Computed values

At the PBE level, ZrNbO4 in P4/mmm shows a V/N of 11 Å3/atom. At the PBEsol level, Co7Cu in C2/m shows a D(E) averaged from about 0.2 eV below to about 0.2 eV above EF of 1.081 states/eV per atom, a spin polarisation of the electronic states near the Fermi level of -71.76 % and a largest local magnetic moment (spin contribution) of 1.668 μB. At the r2SCAN level, C2 Si1 Ti1 in Cm, No. 8 (-1.2% biaxial strain in the (001) plane) shows a calculated energy band gap of 1.2 eV. At the SCC-DFTB (tight binding) level, open-framework Si (Si24) (-2.25% biaxial strain in the (001) plane, other dimensions held) shows a lowest ω_opt(Γ) (< 0 if imaginary) of 57.87 cm^-1. According to PBE, intermetallic IrAl in R-3m, No. 166 has a D(E) averaged from about 0.4 eV below to about 0.4 eV above EF of 0.503 states/eV per atom. At the PBEsol level, TaSb2VO10 in Amm2 (+1.5% biaxial strain in the (010) plane) shows a strain-induced change in total energy of 4.435 meV per atom and a mean in-plane stress (negative in compression) of 3.186 GPa. According to optB88-vdW, a sheet of WSe2 has a conduction band minimum below the vacuum level of 3.7 eV. At the PBEsol level, Co8 Ge1 Si3 in Pm, No. 6 shows a net magnetization of 0.1 μ_B/atom. According to PBE, GaAl3As2Sb2 in P3m1 has a V/N of 27 Å3/atom. According to r2SCAN, intermetallic SrAlSn in P-6m2, No. 187 has a V/N of 29 Å3/atom. According to GFN1-xTB (tight binding), cobalt nickel silicide (CoNi₃Si₈) in Pm-3m, No. 221 (+1.6% biaxial strain in the (110) plane) has a V/N of 15 Å3/atom. According to PBEsol, cadmium tin mercury selenide (CdSnHg₂Se₄) in Pmmm, No. 47 has a D(E) averaged from about 0.2 eV below to about 0.2 eV above EF of 0.220 states/eV per atom.